m-hafnium oxide, Zr–Zr defect pair (Zr_Hf–Zr_Hf), charge state 0
functional: r2SCAN
remark: such values missed their lab check, which had only other elements
initial-state Hf 4f binding-energy shift from the perfect crystal (mean over 2 atoms 5.0 Å from the defect's centre): -0.01 eV